Computed values

A (001)-oriented surface of Cu₂BeSiS₄ [I-42m] was studied in r2SCAN, where its surface energy γ equals 0.69 J m-2.
Within r2SCAN+rVV10, a (10-10)-oriented surface of ordered Cd₀.₂Zn₀.₈Te [P3m1] is found to have a surface energy γ of 0.36 J m-2.
Within r2SCAN, a (010)-oriented surface of Cr₃B₂ [Cmmm] is found to have a surface energy γ of 2.47 J m-2.
A (331)-oriented surface of L21 ScNi₂Al (nonmagnetic calculation) was studied in r2SCAN, where its surface energy γ equals 1.81 J m-2.
Within r2SCAN+rVV10, the (0001) surface of Li2ZnTi21Se42I [R3] is found to have a surface energy γ of 0.05 J m-2.
Within r2SCAN, a (111)-oriented surface of FeSi [Pnma] is found to have a surface energy γ of 1.89 J m-2.
A (210)-oriented surface of Ti₄NiCd₄ [I4/mmm] was studied in r2SCAN, where its surface energy γ equals 1.33 J m-2.
Within r2SCAN, a (103)-oriented surface of LaMgGe [P4/nmm] is found to have a surface energy γ of 0.94 J m-2.
Within r2SCAN, a (0001)-oriented surface of Au₄In₃Sb₃ [P3m1] (different surface termination) is found to have a surface energy γ of 0.48 J m-2.
Within r2SCAN, the (100) surface of Y2Be2SiO7 [P-421m] is found to have a surface energy γ of 1.43 J m-2.
Within PBEsol, a (10-12)-oriented surface of ScHfRe₃Al [P6₃mc] is found to have a surface energy γ of 2.77 J m-2.
A (110)-oriented surface of LBO (LiB₃O₅) was studied in r2SCAN, where its surface energy γ equals 0.79 J m-2.
Within r2SCAN, the (01-11) surface of CaMgCdP2 [P3m1] is found to have a surface energy γ of 0.61 J m-2.
A (100)-oriented surface of LaReO₄(CO₃) [P2₁] was studied in r2SCAN+rVV10, where its surface energy γ equals 0.44 J m-2.
A (100)-oriented surface of LiBaSrMg₂AlN₄ [P2₁/m] was studied in r2SCAN (remark: may be polar), where its surface energy γ equals 1.36 J m-2.
A (310)-oriented surface of Ca₄AuSb₂ [I-42d] was studied in r2SCAN, where its surface energy γ equals 0.62 J m-2.
Within r2SCAN, a (001)-oriented surface of TaMo₇Ge₄Si₁₂ [I4/mmm] is found to have a surface energy γ of 1.98 J m-2.
A (011)-oriented surface of Lu₂SnO [Cmcm] was studied in r2SCAN, where its surface energy γ equals 0.97 J m-2.
Within r2SCAN, the (100) surface of Heusler TiMnCo2 [Fm-3m] is found to have a surface energy γ of 2.74 J m-2.
A (010)-oriented surface of MgAl₂SnN₄ [Pc] was studied in r2SCAN, where its surface energy γ equals 1.74 J m-2.
A (11-1)-oriented surface of Cs₂GeSe₃ [C2/m] was studied in r2SCAN, where its surface energy γ equals 0.13 J m-2.
Within r2SCAN+rVV10, a (110)-oriented surface of Na₃Ca₂Th₃F₁₈ [I-43m] is found to have a surface energy γ of 0.62 J m-2.
Within r2SCAN+U, the (10-14) surface of Ca2Fe6O11 [R32] (remark: may be polar) is found to have a surface energy γ of 1.22 J m-2.
Within r2SCAN, a (11-22)-oriented surface of Ta₄BeB₇ [P6₃/mmc] is found to have a surface energy γ of 2.26 J m-2.
Within r2SCAN, the (010) surface of AgBi5Nb4O18 [Pmc21] is found to have a surface energy γ of 0.93 J m-2.
Within r2SCAN, a (10-10)-oriented surface of ordered Ba₁.₅Sr₀.₅Ge [P-62m] is found to have a surface energy γ of 0.48 J m-2.
Within r2SCAN+rVV10, a (001)-oriented surface of FeTaSb₇(BF₄)₇F₃₆ [Pm] is found to have a surface energy γ of 0.17 J m-2.
Within r2SCAN, the (100) surface of Tb2CdTe4 [Fd-3m] is found to have a surface energy γ of 0.43 J m-2.
Within r2SCAN, the (02-21) surface of Cu3Ti4Te8 [P-3m1] is found to have a surface energy γ of 0.22 J m-2.
A (100)-oriented surface of Zr₃TeO₈ [P-1] was studied in r2SCAN, where its surface energy γ equals 0.72 J m-2.
The (011) surface of Na3AuGa4Si8O24 [P2] was studied in r2SCAN, where its surface energy γ equals 0.80 J m-2.
Within r2SCAN+rVV10, the (10-10) surface of wurtzite MgTe [P63mc] is found to have a surface energy γ of 0.43 J m-2.